DFT results

We ran r2SCAN+D3(BJ) on Zr2SSeTe2 in P3m1 and found that its mass density is 5.562 g/cc, its mean nearest-neighbour distance is 2.772 angstrom, its a-axis lattice constant is 3.763 angstrom, its c-axis length is 13.36 angstrom and its average distance from the Zr site to its 6 nearest neighbors is 2.785 angstrom.

When rhombohedral barium titanium oxide (-0.8% [1-100] uniaxial strain) is calculated with PET-OMat-S+D3(BJ) (machine-learned potential), the total energy per atom referenced to zero strain is 0.438 meV per atom and the stress along the uniaxial loading direction (positive for tension) is -1.298 GPa.